Calculated properties

formula & system & method & remark & bond length N-H [Å] & bond length N-Si [Å] & bond length N-Mo (to the adsorbate) [Å] & hydrogen-bond length from H to its acceptor (donated to N) [Å] \\
\hline
(0001) face of beta-Si3N4 bearing 6.0 NH2 and 6.0 NH species per square nanometre & surface N atom (bonded to 2 H and Si, and to Mo of the adsorbate; donating an H bond to N; level with the adsorbate-free surface's top heavy atom) beside the adsorbed product of the step Mo(CO)6 → Mo(CO)5* + CO, surface coverage 0.67 nm⁻² & r2SCAN+rVV10 & the product may have lower forms & 1.02 & 1.77 & 2.35 & 2.01 \\